When the (100) surface of BaLaFeO4 (I4mm) (7.5 Å film) is calculated with HSE, the net magnetic moment μ is 0.71 Bohr magnetons per atom.
We ran mBEEF on Co2Mo2W (I4mm) and found that its net magnetic moment μ is 0.39 Bohr magnetons per atom.
We ran GGA-PBEsol on the (100) surface of IrF4 (Fdd2) (11.7 Å film) and found that its net magnetic moment μ is 0.36 Bohr magnetons per atom.
We ran DFT-LDA on the USiSe (100) surface (I4/mmm) (thickness t = 5.8 Å) and found that its net magnetic moment μ is 0.60 Bohr magnetons per atom.
When the SnVS4 (110) surface (Imma) (thickness t = 9.8 Å) is calculated with r2SCAN+rVV10 (remark: doubtful), the net magnetic moment μ is 0.13 Bohr magnetons per atom.
When Ga4AuPtRh8Fe2 (I4/mmm) is calculated with GGA-PBEsol, the net magnetic moment μ is 0.49 Bohr magnetons per atom.
We ran r²SCAN on CoFe2 (Fmmm) and found that its net magnetic moment μ is 2.38 Bohr magnetons per atom.
When the NiPd3Co2 (11-20) surface (P3m1) (thickness t = 6.6 Å) is calculated with HSE, the net magnetic moment μ is 1.02 Bohr magnetons per atom.
When the OsCoF6 (11-20) surface (R-3) (thickness t = 10.4 Å) is calculated with GGA-PBEsol, the net magnetic moment μ is 0.75 Bohr magnetons per atom.
We ran HSE on the TlGdSe2 (11-20) surface (R-3m) (thickness t = 8.3 Å) and found that its net magnetic moment μ is 1.75 Bohr magnetons per atom.
We ran rVV10 on ReWMo3S9Te (Cm) and found that its net magnetic moment μ is 0.03 Bohr magnetons per atom.
We ran r2SCAN+rVV10 on the Ni5Pt6P (001) surface (Immm) (thickness t = 11.5 Å) and found that its net magnetic moment μ is 0.48 Bohr magnetons per atom.